| formula | functional | remark | constant-volume specific heat (harmonic approximation, 100 K) [J g⁻¹ K⁻¹] | constant-volume specific heat (harmonic approximation, 150 K) [J g⁻¹ K⁻¹] | constant-volume specific heat (harmonic approximation, 200 K) [J g⁻¹ K⁻¹] | constant-volume specific heat (harmonic approximation, 250 K) [J g⁻¹ K⁻¹] | constant-volume specific heat (harmonic approximation, 300 K) [J g⁻¹ K⁻¹] | constant-volume specific heat (harmonic approximation, 400 K) [J g⁻¹ K⁻¹] |
|---|---|---|---|---|---|---|---|---|
| amorphous C83N9Si8 at 2.609 g/cm³ | r2SCAN+rVV10 | a learned potential made the glass | 0.128 | 0.274 | 0.435 | 0.592 | 0.739 | 0.989 |